Calculated properties

Crystal, Symmetry, Functional, avg. Bader charge (Ni) [e], avg. Bader charge (Al) [e], avg. Bader charge (As) [e]
tetragonal Ni9Al2As, P4/mmm, DFT (r2SCAN), -0.44, 2.05, -0.15